Simulation summary

[r2SCAN+rVV10] Mo(C6H6)2 on H-precovered Ru(0001) at one monolayer, H in fcc hollows, coverage 0.99 per nm², intact: nearest nonbonded approach of adsorbate H to surface Ru = 2.94 Å